First-principles data

formula	case	functional	remark	result
GeS$_{2}$ (amorphous)	one Ar atom, bottleneck geometry for a single cell: centre to nearest atom of the empty glass 2.34 Å, shortest guest–glass separation Ar···S 3.11 Å	r2SCAN+rVV10	not checked against measurements; a learned potential made the glass; what the saddle joins is unconfirmed; the barrier is only a lower bound for its path	E$_{TS}$ − E$_{gas}$ for permeation (TS: highest point of the easiest path through the glass, gas: free-gas reference state) 0.62 eV; diffusion energy barrier ΔE$_{diff}$ (top of the easiest pathway through the glass, with the lowest-energy site as zero) 0.81 eV; ZPE correction to the activation energy of permeation 0.01 eV
methyl-terminated OSG (SiCOH) with Me/Si ≈ 0.33 (Si$_{30}$C$_{10}$O$_{55}$H$_{30}$ cell)	one H2 molecule, bottleneck geometry for a single cell: centre to nearest atom of the empty glass 2.27 Å, shortest guest–glass separation H···H 2.19 Å	PBE0-D3(BJ) on r2SCAN+rVV10 geometries	not checked against measurements; the glass is a bond-switching model; the gas only turns or shifts at the saddle; the top is approximate, as no saddle converged	E$_{TS}$ − E$_{gas}$ for permeation (TS: highest point of the easiest path through the glass, gas: free-gas reference state) 0.07 eV; diffusion energy barrier ΔE$_{diff}$ (top of the easiest pathway through the glass, with the lowest-energy site as zero) 0.22 eV
amorphous SiN:H network in which H makes up 20% of the atoms (Si$_{44}$N$_{62}$H$_{26}$ cell)	one H2O molecule, bottleneck geometry for a single cell: centre to nearest atom of the empty glass 0.62 Å, shortest guest–glass separation H···H 1.40 Å	PBE0-D3(BJ) on r2SCAN+rVV10 geometries	not checked against measurements; the glass is a bond-switching model; for the intact gas, which may also react with the glass	E$_{TS}$ − E$_{gas}$ for permeation (TS: highest point of the easiest path through the glass, gas: free-gas reference state) 1.67 eV; diffusion energy barrier ΔE$_{diff}$ (top of the easiest pathway through the glass, with the lowest-energy site as zero) 2.32 eV
sp²-bonded amorphous phase of BN	one Xe atom, at the bottleneck of one cell, in a ring of 8 B and 8 N atoms, centered 2.3 Å from the nearest atom of the unperturbed glass, shortest contact Xe–B 2.69 Å	r2SCAN+rVV10	not checked against measurements; the glass is a bond-switching model	E$_{TS}$ − E$_{gas}$ for permeation (TS: highest point of the easiest path through the glass, gas: free-gas reference state) 4.32 eV; diffusion energy barrier ΔE$_{diff}$ (top of the easiest pathway through the glass, with the lowest-energy site as zero) 3.55 eV; ZPE correction to the activation energy of permeation 0.02 eV
densified amorphous SiO2	one HF molecule, at one cell's bottleneck, in a ring of 10 Si and 10 O atoms, centred 1.78 Å from the nearest atom of the undisturbed glass, closest contact H to O 1.57 Å	r2SCAN on r2SCAN+rVV10 geometries	not checked against measurements; the glass is a bond-switching model	E$_{TS}$ − E$_{gas}$ for permeation (TS: highest point of the easiest path through the glass, gas: free-gas reference state) 0.72 eV; diffusion energy barrier ΔE$_{diff}$ (top of the easiest pathway through the glass, with the lowest-energy site as zero) 1.03 eV
porous organosilicate glass (SiCOH) with two methyl groups to three Si (modelled as Si27C18O45H54)	one H2O molecule, at one cell's bottleneck, centred 2.07 Å from the nearest atom of the undisturbed glass, closest contact H to O 1.98 Å	PBE0-D3(BJ) on r2SCAN+rVV10 geometries	the same calculation in r2SCAN+rVV10 missed its lab check on average over such films; the glass is a bond-switching model	E$_{TS}$ − E$_{gas}$ for permeation (TS: highest point of the easiest path through the glass, gas: free-gas reference state) -0.28 eV; diffusion energy barrier ΔE$_{diff}$ (top of the easiest pathway through the glass, with the lowest-energy site as zero) 0.16 eV
BPSG (Si$_{28}$B$_{6}$P$_{4}$O$_{75}$ model, Si:B:P = 14:3:2)	one NH3 molecule, one cell's bottleneck, 8 Si/1 B/2 P/11 O ring, center 2.25 Å from nearest pristine-glass atom, min. contact 2.10 Å (H–O)	r2SCAN on r2SCAN+rVV10 geometries	not checked against measurements; the glass is a bond-switching model; the barrier is only a lower bound for its path; a lower path may be missing	E$_{TS}$ − E$_{gas}$ for permeation (TS: highest point of the easiest path through the glass, gas: free-gas reference state) 0.33 eV; diffusion energy barrier ΔE$_{diff}$ (top of the easiest pathway through the glass, with the lowest-energy site as zero) 1.55 eV
H-containing amorphous SiOCN (11 at.% H, simulated as Si$_{40}$O$_{40}$N$_{18}$C$_{10}$H$_{14}$)	one CH4 molecule, at the migration bottleneck of one glass model, inside a ring with 7 Si, 2 N and 5 O members, centred 1.83 Å from the nearest atom before gas insertion, tightest contact 1.96 Å from guest H to host O	r2SCAN on r2SCAN+rVV10 geometries	not checked against measurements; the glass is a bond-switching model	E$_{TS}$ − E$_{gas}$ for permeation (TS: highest point of the easiest path through the glass, gas: free-gas reference state) 3.31 eV; diffusion energy barrier ΔE$_{diff}$ (top of the easiest pathway through the glass, with the lowest-energy site as zero) 3.44 eV
Si$_{42}$C$_{10}$O$_{64}$ model of amorphous silicon oxycarbide containing 9 at.% carbon and no hydrogen	one He atom, at the migration bottleneck of one glass model, inside a ring with 7 Si and 7 O members, centred 2.3 Å from the nearest atom before gas insertion, tightest contact 2.38 Å from guest He to host O	PBE0-D3(BJ) on r2SCAN+rVV10 geometries	not checked against measurements; the glass is a bond-switching model	E$_{TS}$ − E$_{gas}$ for permeation (TS: highest point of the easiest path through the glass, gas: free-gas reference state) 0.14 eV; diffusion energy barrier ΔE$_{diff}$ (top of the easiest pathway through the glass, with the lowest-energy site as zero) 0.18 eV
hydrogenated amorphous silicon carbonitride (SiCN:H) with 39% H (modelled as Si36N22C28H54)	one H2 molecule, at one cell's bottleneck, centred 2.11 Å from the nearest atom of the undisturbed glass, closest contact H to H 1.90 Å	r2SCAN+rVV10	not checked against measurements; the glass is a bond-switching model; what the saddle joins is unconfirmed; the top is approximate, as no saddle converged	E$_{TS}$ − E$_{gas}$ for permeation (TS: highest point of the easiest path through the glass, gas: free-gas reference state) 0.08 eV; diffusion energy barrier ΔE$_{diff}$ (top of the easiest pathway through the glass, with the lowest-energy site as zero) 0.17 eV; ZPE correction to the activation energy of permeation 0.07 eV
Si$_{4}$O$_{5}$N$_{2}$ (amorphous)	one CO molecule, at the bottleneck of one cell, ring of 6 Si, 3 N and 3 O atoms, centered 2.05 Å from the nearest atom of the unperturbed glass, shortest contact O–O 2.47 Å	rev-vdW-DF2 on r2SCAN+rVV10 geometries	not checked against measurements; a learned potential made the glass; for the intact gas, which may also react with the glass	E$_{TS}$ − E$_{gas}$ for permeation (TS: highest point of the easiest path through the glass, gas: free-gas reference state) 1.39 eV; diffusion energy barrier ΔE$_{diff}$ (top of the easiest pathway through the glass, with the lowest-energy site as zero) 1.69 eV
amorphous Al2SiO5	one N2 molecule, at one cell's bottleneck, in a ring of 4 Al, 2 Si and 6 O atoms, centred 1.95 Å from the nearest atom of the undisturbed glass, closest contact N to O 2.46 Å	rev-vdW-DF2 on r2SCAN+rVV10 geometries	not checked against measurements; a learned potential made the glass; bonds of the glass change	E$_{TS}$ − E$_{gas}$ for permeation (TS: highest point of the easiest path through the glass, gas: free-gas reference state) 2.42 eV; diffusion energy barrier ΔE$_{diff}$ (top of the easiest pathway through the glass, with the lowest-energy site as zero) 2.20 eV
amorphous organosilicate dielectric (SiCOH) containing one -CH3 group per silicon atom (simulated as Si$_{22}$C$_{22}$O$_{33}$H$_{66}$)	one He atom, bottleneck geometry for a single cell: centre to nearest atom of the empty glass 1.49 Å, shortest guest–glass separation He···H 2.26 Å	r2SCAN+rVV10	not checked against measurements; the glass is a bond-switching model	E$_{TS}$ − E$_{gas}$ for permeation (TS: highest point of the easiest path through the glass, gas: free-gas reference state) 0.18 eV; diffusion energy barrier ΔE$_{diff}$ (top of the easiest pathway through the glass, with the lowest-energy site as zero) 0.21 eV; ZPE correction to the activation energy of permeation 0.03 eV
AlN (amorphous)	one Kr atom	r2SCAN+rVV10	not checked against measurements; a learned potential made the glass; in some cells a lower path may be missing, or the gas only turns or shifts at the saddle	energy barrier for permeation from the gas phase to the highest saddle point on the most favourable path through the glass, median across 5 simulation cells 9.03 eV; ZPVE-corrected permeation energy barrier (top of the easiest percolation path through the glass, free gas taken as zero, median over 5 cells) 9.06 eV; median of E$_{TS}$ − E$_{min}$ for diffusion over 5 cells (TS: highest point of the easiest path through the glass, min: lowest-energy site) 5.59 eV; activation energy for diffusion with ZPE correction (peak of the most favourable route through the glass, measured from the lowest-energy site, median across 5 cells) 5.59 eV
Si$_{2}$N$_{2}$O (amorphous)	one triplet O2 molecule, bottleneck geometry for a single cell: centre to nearest atom of the empty glass 1 Å, shortest guest–glass separation O···O 2.14 Å	r2SCAN on r2SCAN+rVV10 geometries	not checked against measurements; a learned potential made the glass; the search can miss sites where the gas takes an electron or reacts; for the intact gas, which may also react with the glass; the gas reacts beyond the saddle; the gas is partly an ion, which semilocal DFT favours; another electronic state may be lower	E$_{TS}$ − E$_{gas}$ for permeation (TS: highest point of the easiest path through the glass, gas: free-gas reference state) 5.62 eV; diffusion energy barrier ΔE$_{diff}$ (top of the easiest pathway through the glass, with the lowest-energy site as zero) 5.34 eV
ZrO$_{2}$ (amorphous)	one He atom, at the migration bottleneck of one glass model, inside a ring with 4 Zr and 4 O members, centred 0.52 Å from the nearest atom before gas insertion, tightest contact 2.23 Å from guest He to host O	r2SCAN on r2SCAN+rVV10 geometries	not checked against measurements; a learned potential made the glass; bonds of the glass change	E$_{TS}$ − E$_{gas}$ for permeation (TS: highest point of the easiest path through the glass, gas: free-gas reference state) 2.02 eV; diffusion energy barrier ΔE$_{diff}$ (top of the easiest pathway through the glass, with the lowest-energy site as zero) 1.76 eV
amorphous Al2O3	one He atom, at one cell's bottleneck, in a ring of 5 Al and 5 O atoms, centred 1.76 Å from the nearest atom of the undisturbed glass, closest contact He to Al 1.86 Å	rev-vdW-DF2 on r2SCAN+rVV10 geometries	not checked against measurements; a learned potential made the glass	E$_{TS}$ − E$_{gas}$ for permeation (TS: highest point of the easiest path through the glass, gas: free-gas reference state) 1.47 eV; diffusion energy barrier ΔE$_{diff}$ (top of the easiest pathway through the glass, with the lowest-energy site as zero) 1.33 eV
Si$_{3}$N$_{4}$ (amorphous)	one Ar atom	r2SCAN+rVV10	not checked against measurements; a learned potential made the glass; in some cells a lower path may be missing, or the gas only turns or shifts at the saddle, or counted from a lower form of the glass	energy barrier for permeation from the gas phase to the highest saddle point on the most favourable path through the glass, median across 5 simulation cells 7.23 eV; ZPVE-corrected permeation energy barrier (top of the easiest percolation path through the glass, free gas taken as zero, median over 5 cells) 7.27 eV; median of E$_{TS}$ − E$_{min}$ for diffusion over 5 cells (TS: highest point of the easiest path through the glass, min: lowest-energy site) 6.11 eV; activation energy for diffusion with ZPE correction (peak of the most favourable route through the glass, measured from the lowest-energy site, median across 5 cells) 6.11 eV
hydrogenated amorphous silicon carbide (SiC:H) with 42% H (modelled as Si40C44H60)	one Kr atom, at one cell's bottleneck, centred 1.42 Å from the nearest atom of the undisturbed glass, closest contact Kr to H 2.28 Å	rev-vdW-DF2 on r2SCAN+rVV10 geometries	not checked against measurements; the glass is a bond-switching model	E$_{TS}$ − E$_{gas}$ for permeation (TS: highest point of the easiest path through the glass, gas: free-gas reference state) 3.15 eV; diffusion energy barrier ΔE$_{diff}$ (top of the easiest pathway through the glass, with the lowest-energy site as zero) 2.40 eV
borosilicate glass with four B to 15 Si (modelled as Si30B8O72)	one Ar atom, at one cell's bottleneck, in a ring of 7 Si, 3 B and 10 O atoms, centred 2.34 Å from the nearest atom of the undisturbed glass, closest contact Ar to B 2.71 Å	PBE0-D3(BJ) on r2SCAN+rVV10 geometries	not checked against measurements; the glass is a bond-switching model	E$_{TS}$ − E$_{gas}$ for permeation (TS: highest point of the easiest path through the glass, gas: free-gas reference state) 0.53 eV; diffusion energy barrier ΔE$_{diff}$ (top of the easiest pathway through the glass, with the lowest-energy site as zero) 0.80 eV
organosilicate glass (SiCOH) with 25% of its bridges as Si-CH2-Si (Si32C16O48H32 model)	one CH4 molecule, at one cell's bottleneck, in a ring of 8 Si, 2 C and 6 O atoms, centred 1.49 Å from the nearest atom of the undisturbed glass, closest contact H to H 2.07 Å	rev-vdW-DF2 on r2SCAN+rVV10 geometries	not checked against measurements; the glass is a bond-switching model	E$_{TS}$ − E$_{gas}$ for permeation (TS: highest point of the easiest path through the glass, gas: free-gas reference state) 0.99 eV; diffusion energy barrier ΔE$_{diff}$ (top of the easiest pathway through the glass, with the lowest-energy site as zero) 1.26 eV
hydrogenated amorphous silicon, with 10% H (modelled as H12Si108)	one HF molecule, at one cell's bottleneck, in a ring of 7 Si atoms, centred 1.93 Å from the nearest atom of the undisturbed glass, closest contact H to Si 1.87 Å	r2SCAN+rVV10	not checked against measurements; a learned potential made the glass; for the intact gas, which may also react with the glass	E$_{TS}$ − E$_{gas}$ for permeation (TS: highest point of the easiest path through the glass, gas: free-gas reference state) 2.52 eV; diffusion energy barrier ΔE$_{diff}$ (top of the easiest pathway through the glass, with the lowest-energy site as zero) 2.93 eV; ZPE correction to the activation energy of permeation -0.03 eV
phosphosilicate glass with one P to eight Si (modelled as Si32P4O74)	one HF molecule, at one cell's bottleneck, in a ring of 6 Si, 2 P and 8 O atoms, centred 2.18 Å from the nearest atom of the undisturbed glass, closest contact H to O 1.66 Å	rev-vdW-DF2 on r2SCAN+rVV10 geometries	not checked against measurements; the glass is a bond-switching model	E$_{TS}$ − E$_{gas}$ for permeation (TS: highest point of the easiest path through the glass, gas: free-gas reference state) 0.17 eV; diffusion energy barrier ΔE$_{diff}$ (top of the easiest pathway through the glass, with the lowest-energy site as zero) 0.73 eV
amorphous carbon hydrogenated to 36 at.% H (model composition C$_{96}$H$_{54}$)	one HF molecule, bottleneck site of one cell, centred 1.53 Å from the nearest atom of the original gas-free glass, encircled by 27 C ring atoms, nearest contact hydrogen to hydrogen at 1.69 Å	PBE0-D3(BJ) on r2SCAN+rVV10 geometries	not checked against measurements; the glass is a bond-switching model	E$_{TS}$ − E$_{gas}$ for permeation (TS: highest point of the easiest path through the glass, gas: free-gas reference state) 0.76 eV; diffusion energy barrier ΔE$_{diff}$ (top of the easiest pathway through the glass, with the lowest-energy site as zero) 1.11 eV
non-crystalline SiO$_{2}$ with 1 mol of OH per 6 mol of Si (simulation cell Si$_{36}$O$_{75}$H$_{6}$)	one H2 molecule, at the migration bottleneck of one glass model, inside a ring with 12 Si and 12 O members, centred 2.43 Å from the nearest atom before gas insertion, tightest contact 2.40 Å from guest H to host O	PBE0-D3(BJ) on r2SCAN+rVV10 geometries	not checked against measurements; the glass is a bond-switching model	E$_{TS}$ − E$_{gas}$ for permeation (TS: highest point of the easiest path through the glass, gas: free-gas reference state) 0.04 eV; diffusion energy barrier ΔE$_{diff}$ (top of the easiest pathway through the glass, with the lowest-energy site as zero) 0.20 eV